Sr8Sb5S [No. 82] / r2SCAN+rVV10 / mean Bader effective charge QB of Sr 1.39 e / mean Bader effective charge QB of Sb -1.90 e / mean Bader effective charge QB of S -1.58 e
CaLaAgSi3 [No. 69] / r²SCAN / mean Bader effective charge QB of Ca 1.41 e / mean Bader effective charge QB of La 1.50 e / mean Bader effective charge QB of Ag -0.82 e / mean Bader effective charge QB of Si -0.70 e
Hf2CS MAX phase / r²SCAN / mean Bader effective charge QB of Hf 1.85 e / mean Bader effective charge QB of C -2.28 e / mean Bader effective charge QB of S -1.43 e
NiInIO6 [P42nm] / r²SCAN / mean Bader effective charge QB of Ni 1.39 e / mean Bader effective charge QB of In 2.07 e / mean Bader effective charge QB of I 3.63 e / mean Bader effective charge QB of O -1.18 e
C20S2F14 [No. 12] / r2SCAN+rVV10 / mean Bader effective charge QB of C 0.43 e / mean Bader effective charge QB of S 0.34 e / mean Bader effective charge QB of F -0.67 e
MnPt9Al2 [No. 123] / r²SCAN / mean Bader effective charge QB of Mn 1.12 e / mean Bader effective charge QB of Pt -0.61 e / mean Bader effective charge QB of Al 2.18 e
HfAu4Zn3 [No. 123] / r²SCAN / mean Bader effective charge QB of Hf 1.89 e / mean Bader effective charge QB of Au -0.87 e / mean Bader effective charge QB of Zn 0.53 e
Zr3Nb2Ge3 [No. 193] / r²SCAN / mean Bader effective charge QB of Zr 1.23 e / mean Bader effective charge QB of Nb 0.62 e / mean Bader effective charge QB of Ge -1.64 e